Compound & Functional & Remark & Thermochemical threshold energy at 0 K [eV] \\
\hline
gas-phase dissociative ionization e⁻ + ZrCl2(OMe)2 → ZrCl2(OMe) + OCH3⁺ (rearranged) + 2 e⁻ & B2GP-PLYP-D3(BJ)//ωB97X-D3(BJ) & not checked against measurements & 12.20 \\
the gas-phase dissociative ionization e⁻ + IrCl2(NH2) → IrCl2⁺ + NH2 + 2 e⁻ & ωB97M-V//ωB97X-D3(BJ) & not checked against measurements & 12.61 \\
the gas-phase dissociative ionization e⁻ + PMe2(iPr) → PMe(iPr) + CH3⁺ + 2 e⁻ & r²SCAN-D4//ωB97X-D3(BJ) & not checked against measurements & 13.00 \\
gas-phase dissociative ionization e⁻ + W(OMe)4 → W(OMe)3 + OCH3⁺ (rearranged) + 2 e⁻ & B2GP-PLYP-D3(BJ)//ωB97X-D3(BJ) & not checked against measurements & 11.42 \\